DFT-HSE06 gives InZn7Mg2SbTeO16 [C2221, No. 20] a mass density of 5.86 g/cm^3. DFT-r2SCAN predicts that InZnAu4Ca [I-4m2, No. 119] has a mass density of 12.32 g/cm^3, an energy relative to competing phases of 19 meV/atom, a cohesion energy of 3.29 eV atom⁻¹ and a total DOS at the Fermi energy of 0.35 per eV per atom. vdW-DF3-opt2 gives Tl2GeS2 [P-3m1, No. 164] a magnetic moment per atom of 0.0 μB per atom. DFT-r2SCAN gives the Ir8Ta5Ti3Li3Si8(100) surface [Amm2, No. 38] a WF of 4.1 eV. DFT-r2SCAN gives the Zn2CdS3(310) surface [Cmc21, No. 36] a surface formation energy of 0.5 J m-2. DFT-r2SCAN gives Pt7Sc [I4/mmm, No. 139] a shear modulus of elasticity of 82 GPa and an elastic modulus (E) of 220 GPa. DFT-r2SCAN predicts that AlZnAsTe [Pmn21, No. 31] has a mean atomic volume of 26 A^3/atom. PBE0 gives LaNdO3 [Pna21] (remark: 4f moments left out) a magnetic moment per atom of 0.0 μB per atom. DFT-r2SCAN predicts that Pt2SbTe3 [P-1, No. 2] has a mass density of 9.81 g/cm^3, an energy relative to competing phases of 20 meV/atom, a cohesion energy of 3.89 eV atom⁻¹ and a total DOS at the Fermi energy of 0.25 per eV per atom. DFT-r2SCAN gives C40 tantalum disilicide a heat of formation of -0.5 eV atom⁻¹. As measured, it has a formation enthalpy of -119.3 kJ/mol (hexagonal). r2SCAN+rVV10 predicts that CsSe3S3 [P-1, No. 2] has a bulk modulus K of 12 GPa. DFT-r2SCAN predicts that GaAu2Ge3As [Pmma, No. 51] has a heat of formation of -0.1 eV atom⁻¹.